Calculated properties

Q: What does rev-vdW-DF2 give for the band of the bend of OH bonded to Si (mixed with the motion of the slab's own bonds; the higher in wavenumber of 2 such; one mode per cell) at the reacting site before the step O-H* + SiH3(NiPr2) → O-SiH3* + HNiPr2 on hydroxylated (101) face of α-cristobalite SiO2 with 4.9 OH nm⁻² present as single silanols (1.6 nm² supercell) (remark: not checked against measurements)?
A: The infrared intensity (per cell, field normal to the surface) is 13 km/mol.

Q: What does DFT-PBEsol give for the band of the rock of CH3 bonded to N (mixed with the rock of CH3 bonded to C; the lower in wavenumber of 2 such; 7 modes per cell) at the reacting site after the step Hf(NEtMe)4 → Hf(NEtMe)3* + NEtMe* on bare Si(100), with buckled dimers (p(2×2)) (1.2 nm² cell) (remark: not checked against measurements; the product may have lower forms; rough, from few k-points)?
A: The infrared intensity (per cell, summed over both in-plane directions) is 210 km/mol.